Computed values

1. SrAl (R-3m), (11-20) facet, slab thickness = 8.9 Å: r²SCAN+rVV10 surface energy γ 0.8 J/m²
2. Cs2NaFeBr6 (I4/mmm), Rb dopant on a Cs site (Rb_Cs), 1 in every 6 substituted: HSE06 hybrid DFT (remark: not the ground state; doubtful: it includes the strain energy of another functional's geometry) substitution energy 0.2 eV
3. Hg2As3Br (C2/c), (100) facet, slab thickness = 8.0 Å: HSE06 hybrid DFT EA 3.5 eV
4. ordered KCaAs0.5P0.5 (P4mm): HSE06 hybrid DFT D_calc 2.248 g/cm3, average distance from each atom to its closest neighbor 3.029 Å, mean interatomic distance between arsenic and its 5 nearest neighbouring atoms 3.011 Å, mean interatomic distance between phosphorus and its 5 nearest neighbouring atoms 2.970 Å